First-principles data

aqueous [Pd(C2H4NO2)(H2O)2]⁺, square planar, singlet, ligand bound by 1 amine N and 1 carboxyl O; ligand, in any protonation state: glycinate | B3LYP-D4/C-PCM with no outer waters (remark: a structure keeps a stray imaginary mode) | highest normal-mode frequency (harmonic): 3787 cm^-1
wurtzite AlN, Bi-on-Al substitution, q = +2, without phonon-carrier scattering, orientational average | PBEsol (partly with r²SCAN force constants) + T-matrix and Boltzmann transport (remark: the same calculation in r2SCAN missed its lab check on dopants that give free carriers; the defect's scattering is probably a little low; from a small supercell, whose images affect the defect strongly) | κL at room temperature with 1 × 10¹⁷ defects/cm³: 309 W/mK | 300 K lattice thermal conductivity at a defect density of 1E18 cm-3: 286 W/mK | κ_lat(300 K) at a defect concentration of 1×10¹⁹ cm⁻³: 219 W/mK | κph (T = 300 K, N_def = 1 × 10²⁰ cm⁻³): 97.5 W/mK | κ_lat(300 K) at a defect concentration of 1×10²¹ cm⁻³: 23.1 W/mK
gas-phase reaction WCp2H2 + HF → WCp2HF + H2 | PBE0-D3(BJ) | reaction enthalpy ΔHr at T = 298 K: -4.3 kJ mol⁻¹ | ΔS_rxn at 298 K and 1 bar: -19 J/(mol K)
the gas-phase oxidative addition Ir(EtCp) + H2O → IrH(EtCp)(OH) | ωB97X-D3(BJ) | Hirshfeld partial charge on the Ir atom of the first reactant: 0.04 e | length of the reacting O–H bond in the second reactant: 0.96 angstrom | Mayer bond order of the second reactant's reacting oxygen–hydrogen bond: 1.00 | Hirshfeld charge on O in the second reactant: -0.33 e
slab model of the orthorhombic Pca21 Hf0.5Zr0.5O2 (011) surface (free-standing, 8 cation layers), polar axis along c, alternating Hf/Zr layers, 1 OH⁻ added to the positive face and 1 H⁺ to the negative face per 1×2 cell (75 Å²) | r²SCAN+rVV10 (remark: not checked against measurements) | mean metal–ligand bond distance ⟨d⟩ in metal layer 7 numbered from the positive polar face: 2.116 angstrom | mean metal–ligand bond distance ⟨d⟩ in metal layer 8 numbered from the positive polar face: 2.066 angstrom
anatase TiO2 with 1 Mg for Ti and 1 O vacancy in 8 formula units, lowest arrangement found, stress-free, space group Cm | r²SCAN+rVV10 (remark: not checked against measurements; the anatase cell is probably only metastable) | average Ti bond length: 1.916 angstrom | Ti effective coordination number: 5.4 | average Mg bond length: 2.014 angstrom | Mg effective coordination number: 4.8
the reaction SiN* → N* + Si* on Ni/Si-terminated NiSi(111) | harmonic transition-state theory on optB88-vdW//rev-vdW-DF2 (remark: the same calculation in rev-vdW-DF2 missed its lab check on barriers; a lower minimum than the products' lies just after the saddle) | common logarithm of the rate constant of the back reaction in s⁻¹ per site, at 300 °C and unit coverages: 2.9
gas-phase dissociation ZrCl4(NHMe2) → ZrCl4 + HNMe2 | PBE0-D3(BJ)//ωB97X-D3(BJ) (remark: not checked against measurements) | bond cleavage energy at 0 K: 1.06 eV